Simulation summary

Formula  Method  Remark  Edge-diffusion jump rate per path along the base of the step at 25 °C [s⁻¹]  Edge-diffusion jump rate per path along the base of the step at 100 °C [s⁻¹]  Edge-diffusion jump rate per path along the base of the step at 250 °C [s⁻¹]  Edge-diffusion jump rate per path along the base of the step at 400 °C [s⁻¹]
In monomer at a close-packed step on Mo(110)  transition-state theory on RPBE with r2SCAN+rVV10's prefactor  the same calculation in r2SCAN+rVV10 missed its lab check on barriers  2.6e+08  1.6e+09  1.2e+10  3.6e+10
a single Hf adatom at a close-packed step of Au(100)  transition-state theory on PBEsol  the same calculation in r2SCAN+rVV10 missed its lab check on barriers; the adatom is metastable, as it's lower once it enters or rearranges the surface; the prefactor is assumed, and may be tenfold off  28000  1.7e+06  1.9e+08  2.8e+09
isolated Sn atom adsorbed at the B-type ledge of Ag(111) (triangular microfacet geometry)  transition-state theory on PBEsol with r2SCAN+rVV10's prefactor  the same calculation in r2SCAN+rVV10 missed its lab check on barriers; the adatom is metastable, as it's lower once it enters or rearranges the surface  1.3e+06  2.2e+07  5.4e+08  3.2e+09
isolated Al adatom at an Mg-alloyed B-type step edge on Al(111) (Mg in alternate edge sites)  transition-state theory on PBEsol with r2SCAN+rVV10's prefactor  the same calculation in r2SCAN+rVV10 missed its lab check on barriers; the added element's arrangement is assumed  23000  1.1e+06  8.2e+07  9.2e+08
a single Ti adatom at an A step (with a square microfacet) of Pd(111)  transition-state theory on r2SCAN+rVV10 with PBEsol's prefactor  this method missed its lab check on barriers; the adatom is metastable, as it's lower once it enters or rearranges the surface; the slab's magnetism may be an artefact  50  8200  2.7e+06  6.8e+07
single Hf adatom at an A step (with a square microfacet) of Rh(111)  transition-state theory on PBEsol  the same calculation in r2SCAN+rVV10 missed its lab check on barriers  51000  1.7e+06  9.6e+07  9e+08
isolated Cu atom adsorbed at the B-type ledge of Ti(0001) (triangular microfacet geometry)  transition-state theory on RPBE with PBEsol's prefactor  the same calculation in r2SCAN+rVV10 missed its lab check on barriers  1.1e+08  7.4e+08  6.9e+09  2.4e+10
isolated Mn atom adsorbed at the B-type ledge of Ir(111) (triangular microfacet geometry)  transition-state theory on RPBE with r2SCAN+rVV10's prefactor  the same calculation in r2SCAN+rVV10 missed its lab check on barriers  1.3e+06  2.3e+07  6e+08  3.7e+09